DFT results

2×1-reconstructed Si(100) slab with both atoms of every dimer singly F-terminated, surface Si atom (bonded to F and 2 Si, and to N of the adsorbate; 1.4 Å below the adsorbate-free surface's top heavy atom) beside reacted pyridine (inserted into a surface Si-Si bond), 0.85 nm⁻² coverage by r²SCAN ΔSCF on r²SCAN+rVV10 geometries (remark: other products may be lower) -> binding energy E<sub>b</sub> of the silicon 2p3/2 level with respect to the vacuum level of the surface without adsorbates (calibrated to one measured line) 107.17 eV, Si 2p3/2 chemical shift referenced to the substrate's own Si 2p3/2 line 1.63 eV, Si 2p3/2 XPS shift due to initial-state effects, measured from the substrate's own peak 0.96 eV, final-state component of the Si 2p3/2 CLS (referenced to the substrate line) 0.67 eV
amorphous SiO2 with 4.1 OH per nm², Si atom (in C5H13O2Si; bonded to 2 O and C, and to O of the surface) of the adsorbed product of the step O-H* + Si(nPr)(OMe)3 → O-Si(nPr)(OMe)2* + MeOH, coverage 0.69 per nm² by HSE06 ΔSCF on r²SCAN+rVV10 geometries (remark: its lab check passed, but had no case like this; one small patch, and a learned potential made the glass; the surface is metastable, as it has a lower form; the product may have lower forms) -> binding energy E<sub>b</sub> of the silicon 2p3/2 level with respect to the vacuum level of the surface without adsorbates (calibrated to one measured line) 108.14 eV, Si 2p3/2 chemical shift referenced to the substrate's own Si 2p3/2 line -0.77 eV